r2SCAN predicts that monoclinic magnesium metavanadate (space group C2/m, No. 12) has a lowest zone-center optical phonon frequency (negative if imaginary) of 106.4 cm-1.
HSE06 gives Y2In3Ga3N8 (space group P3m1) a calculated Eg (direct) of 1.558 eV.
PBEsol gives Rb3KNa4S4 (space group I4mm) an average high-frequency dielectric constant of 3.659, an isotropically averaged refractive index n(λ → ∞) of 1.913 and a Δn (ne − no) of 0.008.
PBEsol gives cubic Mg₃AsCl₃ (space group Pm3̄m, No. 221) a lowest zone-center optical phonon frequency (negative if imaginary) of 75.67 cm-1, an average high-frequency dielectric constant of 4.736, an isotropic average of the lattice thermal conductivity tensor at 300 K of 2.198 W/m·K, an isotropic average of the lattice thermal conductivity tensor at 300 K in the absence of isotopic disorder of 2.220 W/m·K, an isotropically averaged refractive index n(λ → ∞) of 2.176 and a Δn (ne − no) of 0.000.
HSE06 gives Cs2LiInCl6 (space group P-3m1) (+1.5% uniaxial strain along [1-100]) an a-axis lattice constant of 7.509 Å, a lattice parameter c of 6.296 Å, a density of 3.275 g/cm^3, an average nearest-neighbor distance ⟨dNN⟩ of 2.766 Å, a shortest Cl–neighbor distance in the first coordination shell of 2.522 Å and a d_max from Cl to its first coordination shell of 2.593 Å.
optB88-vdW gives Cu3Au-type Pt₃In (uniaxial strain ∥ [111]: +2.25%, transverse dimensions constant) a mean density of states in a window of roughly ±0.2 eV centred on EF of 0.837 states/eV per atom, an average band velocity magnitude at EF of 3.649 10⁵ m/s, a ΔE vs. the undeformed cell of 7.600 meV/atom and a longitudinal stress in uniaxial tension (+) or compression (−) of 5.994 GPa.
r2SCAN predicts that tetragonal In₅P₄Sb (space group I4̄m2, No. 119) (remark: without LO-TO splitting) has an ω_max(Γ) of 321 cm-1.
r²SCAN+D3(BJ)-ATM gives tetragonal lithium aluminum selenide (space group I4̄2d, No. 122) an E_f of -1.26 eV per atom.